Au on Ni's site in amorphous Ni55W45 (mean over sites) was studied in r2SCAN (remark: not checked against measurements; a learned potential made the glass; some hops end in hardly any well; only 1 site gave a value; sites were chosen for an easy hop of the host's atom), where its energy barrier for hopping into an adjacent Ni vacancy equals 1.78 eV.